First-principles data

intermetallic Y3Pd2Ag3 [#189] | r2SCAN+rVV10 | net magnetization 0.0 μ_B/atom
platinum selenide (Pt2Se3) [#12] | r2SCAN | net magnetization 0.0 μ_B/atom
Sr2CaAg [Pnma] | r2SCAN | net magnetization 0.0 μ_B/atom
intermetallic Sc2Tc [#139] | r2SCAN | net magnetization 0.0 μ_B/atom